{"compound": "AlGaO₃", "space_group": "Cm", "method": "GGA-PBEsol", "cell volume per atom [Å³ per atom]": 13.8}
{"compound": "epsilon-CW₂", "system": "biaxial ε∥ = -1.5%, (0001) plane", "method": "PET-OMAD-S (machine-learned potential)", "cell volume per atom [Å³ per atom]": 12.2}
{"compound": "C₃Si₃Sn₂Ti₂", "space_group": "R3m", "method": "LDA", "cell volume per atom [Å³ per atom]": 14.9}
{"compound": "Gd3Pt6Ga2", "space_group": "Im-3m", "method": "PBE+U", "cell volume per atom [Å³ per atom]": 20.0}